## beta-sodium azide
GGA-PBEsol results
enthalpy of formation: -0.18 eV atom⁻¹
experiment: formation enthalpy 21.71 kJ/mol (298 K)

## Sn2SiSe6 [R-3]
DFT-LDA results
volume per atom: 23.4 A^3/atom

## rhombohedral ordered SnS0.25Se0.75 [R-3m, no. 166], ε_[1-100] = -3.6%, uniaxial
vdW-DF-C09 results
total energy per atom referenced to zero strain: 6.082 meV atom⁻¹
uniaxial stress σ (positive in tension): -1.925 GPa

## cubic Sr3ZnO [Pm-3m, no. 221]
GGA-PBEsol results
C12: 27.98 GPa
C44: 28.09 GPa
Poisson's ratio (Voigt–Reuss–Hill average): 0.264
speed of sound (longitudinal, polycrystalline): 3.893 km/s
shear sound speed (polycrystalline): 2.204 km/s
elastic-constant Debye temperature T_D: 242.4 K

## hexagonal Sc3Pd2Ga3Si [P-62m, no. 189]
HSE results
remark: doubtful
DOS within ~0.2 eV of E_F: 0.231 states/eV per atom

## rhombohedral SrBi2O4 [R-3m, no. 166], ε_[11-20] = +3%, uniaxial
CHGNet 0.3.0+D3(BJ) (machine-learned potential) results
remark: without LO-TO splitting
highest-frequency Γ mode without LO–TO splitting: 630 cm-1

## trigonal Ti6N [P-31m, no. 162], (0001)-plane biaxial strain: +1.5%
GFN1-xTB (tight binding) results
total energy per atom referenced to zero strain: 6.185 meV atom⁻¹
avg. in-plane stress (+ = tension): 3.971 GPa

## Ti2P2TeSe [Imm2]
PET-OMat-S (machine-learned potential) results
bulk modulus K: 93 GPa

## monoclinic ordered K3AuI0.5Br1.5 [C2, no. 5]
r2SCAN+D4 results
harmonic mean of the directional hole effective masses: 3.259 m₀

## VPt [Pm-3m]
MEAM (force field) results
energy relative to the Pmma phase: 189.2 meV atom⁻¹

## tetragonal ordered HgGe0.5Si0.5As2 [I-4, no. 82]
GGA-PBEsol results
remark: without LO-TO splitting
highest-frequency Γ mode without LO–TO splitting: 361 cm-1

## tetragonal TiV3 [P4/mmm, no. 123], lattice parameters set to TiNb3 values
r²SCAN results
remark: doubtful
mean nearest-neighbour distance: 2.844 Å
⟨d_NN⟩ (V site, 8-fold coordination): 2.844 Å